DFT results

indium gallium oxide (amorphous, 1 In per 1 Ga), In atom (bonded to 5 O and 1 H; to 5 O without the defect; 1.94 Å from the defect) at an O vacancy with one H 3.4 Å away (charge -1; as H on metal; the missing O was bonded to 3 In and 1 Ga; the metals nearest to the vacant site are In at 1.5 Å, In at 2.0 Å, Ga at 2.2 Å, In at 3.3 Å and Ga at 3.6 Å) / DFT-r2SCAN (remark: not checked against measurements; a learned potential made the glass; metals trap two of the electrons, and in HSE06 such forms are almost never as stable as charge +1; without the cell's charged background, about 0.2 eV higher per unit of positive charge; with the core hole its sign may differ) / initial-state In 1s binding-energy shift (relative to its element's mean in the defect-free film): 0.30 eV / initial-state In 1s binding-energy shift (relative to the same atom without the defect): 0.06 eV
In-Ga-Zn oxide (amorphous, 2:1:3 metal atomic ratio), In atom (bonded to 5 O; to 6 O without the defect; 2.47 Å from the defect) at an O vacancy holding one H (charge -1; as H on metal; the missing O was bonded to 2 In and 2 Zn; nearest metals Zn at 1.5 Å, In at 1.7 Å, Zn at 2.1 Å, In at 2.5 Å and In at 3.5 Å) / DFT-r2SCAN (remark: not checked against measurements; a learned potential made the glass; it may ionize in a larger cell; metals trap two of the electrons, and in HSE06 such forms are almost never as stable as charge +1; without the cell's charged background, about 0.2 eV higher per unit of positive charge; with the core hole its sign may differ) / initial-state In 1s binding-energy shift (relative to its element's mean in the defect-free film): 0.15 eV / initial-state In 1s binding-energy shift (relative to the same atom without the defect): 0.26 eV
am-InGaZnO₄, In atom (bonded to 6 O; 3.20 Å from the defect) at an O vacancy with one H 2.7 Å away (charge -1; as H on metal; the missing O was bonded to 1 In and 3 Zn; the metals nearest to the vacant site are In at 1.4 Å, Zn at 2.2 Å, Zn at 2.4 Å, Zn at 3.0 Å and In at 3.2 Å) / DFT-r2SCAN (remark: not checked against measurements; a learned potential made the glass; metals trap two of the electrons, and in HSE06 such forms are almost never as stable as charge +1; includes a lasting rearrangement of the glass; without the cell's charged background, about 0.2 eV higher per unit of positive charge; with the core hole its sign may differ) / initial-state In 1s binding-energy shift (relative to its element's mean in the defect-free film): -0.11 eV / initial-state In 1s binding-energy shift (relative to the same atom without the defect): 0.12 eV
In-Ga-Zn oxide (amorphous, 10:1:1 metal atomic ratio), In atom (bonded to 6 O; 3.49 Å from the defect) at interstitial H (charge -1; as H on metal; nearest metals In at 1.8 Å, Zn at 2.7 Å, In at 2.9 Å, In at 3.3 Å and Ga at 3.3 Å) / DFT-r2SCAN (remark: not checked against measurements; a learned potential made the glass; the structure isn't a minimum in HSE06; usually not the lowest form at this charge; without the cell's charged background, about 0.2 eV higher per unit of positive charge; with the core hole its sign may differ) / initial-state In 1s binding-energy shift (relative to its element's mean in the defect-free film): 0.22 eV / initial-state In 1s binding-energy shift (relative to the same atom without the defect): 0.01 eV
amorphous In-Ga-Zn oxide (In:Ga:Zn = 5:1:3), In atom (bonded to 5 O; to 6 O without the defect; 2.17 Å from the defect) at an O vacancy (charge 0; the missing O was bonded to 3 In and 1 Zn; nearest metals Zn at 1.7 Å, In at 2.0 Å, In at 2.2 Å, In at 2.8 Å and Zn at 3.0 Å) / DFT-r2SCAN (remark: not checked against measurements; a learned potential made the glass; it may ionize in a larger cell; with the core hole its sign may differ) / initial-state In 1s binding-energy shift (relative to its element's mean in the defect-free film): -0.14 eV / initial-state In 1s binding-energy shift (relative to the same atom without the defect): 0.27 eV
indium gallium oxide (amorphous, 3 In per 1 Ga), In atom (bonded to 6 O; 3.95 Å from the defect) at an O vacancy (charge 0; the missing O was bonded to 4 In; nearest metals In at 1.7 Å, In at 2.3 Å, In at 2.6 Å, In at 2.7 Å and Ga at 2.9 Å) / DFT-r2SCAN (remark: not checked against measurements; a learned potential made the glass; it may ionize in a larger cell; with the core hole its sign may differ) / initial-state In 1s binding-energy shift (relative to its element's mean in the defect-free film): 0.06 eV / initial-state In 1s binding-energy shift (relative to the same atom without the defect): 0.03 eV
indium gallium oxide (amorphous, 1 In per 2 Ga), In atom (neighbours O at 2.06, 2.12, 2.14, 2.21 and 2.29 Å; nearest metal In at 3.12 Å; 2.2 Å from the defect) at an O vacancy (charge +2; the missing O was bonded to 2 In and 1 Ga; nearest metals In at 2.2 Å, In at 2.3 Å, Ga at 2.8 Å, Ga at 3.3 Å and Ga at 3.5 Å) / DFT-r2SCAN (remark: not checked against measurements; a learned potential made the glass; includes a lasting rearrangement of the glass; without the cell's charged background, about 0.2 eV higher per unit of positive charge; with the core hole its sign may differ) / initial-state In 1s binding-energy shift (relative to its element's mean in the defect-free film): 0.69 eV / initial-state In 1s binding-energy shift (relative to the same atom without the defect): 0.72 eV
amorphous In-Ga-Zn oxide (In:Ga:Zn = 2:1:1), In atom (bonded to 5 O and 1 H; to 5 O without the defect; 1.98 Å from the defect) at an O vacancy holding one H (charge -1; as H on metal; the missing O was bonded to 1 In, 1 Ga and 1 Zn; nearest metals Ga at 1.5 Å, In at 1.8 Å, Zn at 2.1 Å, In at 3.6 Å and In at 3.6 Å) / DFT-r2SCAN (remark: not checked against measurements; a learned potential made the glass; it may ionize in a larger cell; metals trap two of the electrons, and in HSE06 such forms are almost never as stable as charge +1; without the cell's charged background, about 0.2 eV higher per unit of positive charge; with the core hole its sign may differ) / initial-state In 1s binding-energy shift (relative to its element's mean in the defect-free film): -0.23 eV / initial-state In 1s binding-energy shift (relative to the same atom without the defect): -0.20 eV